IrPS (Pmn2$_1$, orthorhombic) / DFT (PBE) (remark: doubtful: it includes the strain energy of another functional's geometry) / formation enthalpy: -0.7 eV atom⁻¹
Sn5Ge3Si2 (Cm) / DFT (PBE) / formation enthalpy: 0.1 eV atom⁻¹
ordered NiGe$_{0.5}$Si$_{0.5}$ (Cm, monoclinic) / DFT-LDA / formation enthalpy: -0.5 eV atom⁻¹
CoPd$_2$Au$_2$Cu intermetallic (Pm, monoclinic) / PET-OMat-S (machine-learned potential) / formation enthalpy: 0.1 eV atom⁻¹
KLaHf$_2$O$_6$ (potassium lanthanum hafnium oxide) (Amm2, orthorhombic) / DFT (PBEsol) / formation enthalpy: -3.4 eV atom⁻¹
La2ScAlO6 (P4/mmm) / LAK / formation enthalpy: -3.7 eV atom⁻¹
BaCa2Sb2 (P-3m1) / DFT-LDA / formation enthalpy: -1.1 eV atom⁻¹
ScYN$_2$ (scandium yttrium nitride) (C2, monoclinic) / DFT (PBEsol) (remark: doubtful: it includes the strain energy of another functional's geometry) / formation enthalpy: -1.9 eV atom⁻¹